Computed values

Formula  Theory  Remark  Electron barrier [eV]  Hole barrier [eV]
interface between Tb and GaP(110)  r²SCAN with HSE06 band edges  this method failed a lab check: a barrier's change between two contacts on one III–V crystal; this method failed a lab check: a barrier's change between two nitrides or other such compounds on Si or Ge; 4f levels left out  1.16  1.08